Q: What does r2SCAN give for the (110) surface of Nb3Au2 (space group I4/mmm) (7.2 Å film)?
A: The surface energy is 1.83 J/m2.

Task: estimate the r2SCAN result for the (010) surface plane of YSc<sub>2</sub>Hf<sub>3</sub>N<sub>6</sub> (yttrium scandium hafnium nitride) (space group C2/m, no. 12) (slab thickness = 14.4 Å).
Answer: surface energy 3.13 J/m2